Computed values

Calculations on monolayer GaSe on a polar monolayer of α-In2Se3-type In2Te3 (2×2 on √3×√3 cells, rotated by 30°, the polar layer strained to fit, the polar layer's dipole away from GaSe, which lies on its sixfold side) with r2SCAN+rVV10 (remark: not checked against measurements) yield an E_CBM(GaSe) − E_CBM(polar layer) of 1.280 eV and a conduction-band minimum (CBM) energy of GaSe, with the vacuum level below the polar layer set to zero of -2.531 eV.

With HSE06 on r2SCAN+rVV10 geometries, we obtain for ML PtSe2 atop polar ML CuBiP2Se6 (√3×√3 on 1×1 cells, rotated by 30°, the polar layer strained to fit, the polar layer's dipole towards PtSe2, which lies on its side with the Cu) (remark: not checked against measurements) an E_CBM(PtSe2) − E_CBM(polar layer) of -0.712 eV and a conduction-band minimum (CBM) energy of PtSe2, with the vacuum level below the polar layer set to zero of -4.341 eV.

Calculations on monolayer HfSe2 on a polar monolayer of CuBiP2Se6 (√3×√3 on 1×1 cells, rotated by 30°, the polar layer strained to fit, the polar layer's dipole towards HfSe2, which lies on its side with the Cu) with rev-vdW-DF2 (remark: not checked against measurements) yield an E_CBM(HfSe2) − E_CBM(polar layer) of -0.789 eV and a conduction-band minimum (CBM) energy of HfSe2, with the vacuum level below the polar layer set to zero of -5.386 eV.